First-principles data

Compound	Space group	System	Functional	Remark	Result
GaInMg$_3$O$_6$	R3m	at 300 K	r²SCAN	-	a-axis lattice thermal conductivity of a single 100 nm grain 17 W/m-K; κ$_L$ along b in a single 100 nm grain 17 W/m-K; lattice thermal conductivity along the c axis within a single 100 nm grain 3.6 W/m-K
GaCo$_4$CuS$_8$	F$\bar{4}$3m	p-type carriers	r²SCAN+SOC	The undoped crystal's own electrons and holes change the coefficient by 10 μV/K or more up to 10¹⁸ per cm³ at 600 K and up to 10²⁰ at 900 K, and the second set's often at heavier doping and lower temperature too. Those values, of which some even have their sign reversed, hang on the gap, and on giving electrons and holes the same relaxation time. r2SCAN usually makes a gap too narrow. HSE06 gives these bands a gap of 1.56 eV	thermoelectric power (TEP) at 600 K with doping of 1e+18 per cubic centimetre 486 μV K⁻¹; thermoelectric power (TEP) at 600 K with doping of 1e+19 per cubic centimetre 651 μV K⁻¹; thermoelectric power (TEP) at 600 K with doping of 1e+20 per cubic centimetre 458 μV K⁻¹; thermoelectric power (TEP) at 600 K with doping of 1e+21 per cubic centimetre 257 μV K⁻¹
Ca2BiScO6	P21/c	-	r²SCAN	-	volume per atom 13 Å³/atom
MgSr$_3$Ge$_2$	Ibam	at 300 K	r²SCAN	-	lattice thermal conductivity (k$_L$) 1.6 W/m-K; isotope-pure lattice thermal conductivity (LTC) 1.6 W/m-K; κ$_L$ at 100 nm grain size 1.2 W/m-K; thermal diffusivity α (lattice only) 1.3 mm²/s; isochoric heat capacity Cv 1.27 MJ/(m³ K); anharmonic linewidth/frequency (heat-capacity-weighted, %) 2.4
PdSr$_2$H$_4$	Pnma	-	r²SCAN	-	frequency of the strongest IR mode 418 1/cm; integrated intensity of the strongest infrared absorption band 891 km/mol; sum of infrared (IR) band intensities 6547 km/mol; ω$_{LO}$,max 1479 1/cm
MnWO3	R-3	-	r²SCAN+U	has imaginary modes	softest phonon mode frequency (negative if unstable) -207 1/cm; maximum phonon frequency 677 1/cm
LiZnPSe4	I-4	at 300 K	r²SCAN+rVV10	-	third-order anharmonic force in classically sampled thermal configurations as a percent of the harmonic force 19; percentage share of four-phonon interactions in the scattering of heat-conducting phonons 15; percentage of lattice thermal conductivity from wave-like tunnelling 3
ordered BeTe$_{0.5}$Se$_{0.5}$	P$\bar{4}$m2	-	r²SCAN	-	largest longitudinal component of the piezoelectric stress tensor in any direction 0.33 C/m²; piezoelectric coefficient d$_{33}$ maximized over crystal orientation 2.7 pC/N; largest shear piezoelectric strain coefficient 4.8 pC/N; hydrostatic charge coefficient d$_h$ (absolute value) 0.0 pC/N; maximum longitudinal piezoelectric voltage coefficient 37.8 mV m/N; maximum thickness-mode electromechanical coupling coefficient k_t² 1.0 %
pyrite-type platinum dibismuthide	Pa$\bar{3}$	-	r²SCAN+SOC	The undoped crystal's own electrons and holes change the coefficient by 10 μV/K or more up to 10²¹ per cm³ at 300 K, up to 10²¹ at 600 K and up to 10²¹ at 900 K, and the second set's often at heavier doping and lower temperature too. Those values hang on the overlap, and on giving electrons and holes the same relaxation time. HSE06 gives these bands no gap	undoped thermopower S at 300 K with relaxation time inversely proportional to the DOS -9 μV K⁻¹; undoped thermopower S at 600 K with relaxation time inversely proportional to the DOS -20 μV K⁻¹; undoped thermopower S at 900 K with relaxation time inversely proportional to the DOS -25 μV K⁻¹
xenotime-type dysprosium orthoarsenate	-	-	r²SCAN	-	E$_{form}$ -2.6 eV atom⁻¹
Ba2TiSe4	P21/m	-	r²SCAN and r²SCAN+rVV10	-	electronic contribution to the dielectric constant 5.59; ε$_{ionic}$ 6.79; refractive index 2.37; refractive index anisotropy (Δn) 0.096; sub-bandgap reflectance 0.165; electronic contribution to the polarizability 31.3 Å³ per formula unit
CrAuF$_6$	R$\bar{3}$	-	r²SCAN+U	-	square root of the per-axis mean-square displacement (MSD) of Au at 298 K 0.079 Å; square root of the per-axis mean-square displacement (MSD) of Cr at 298 K 0.078 Å; square root of the per-axis mean-square displacement (MSD) of F at 298 K 0.111 Å